DFT results

| Formula | Space group | Case | Theory | Near-Fermi-level density of states (DOS, window half-width ≈ 0.4 eV) [states/eV per atom] |
|---|---|---|---|---|
| V3GaN | Cmcm | neutral N vacancy, 30-atom cell | HISS | 0.410 |
| Sr$_5$Si$_2$As | #140 | - | LDA | 0.359 |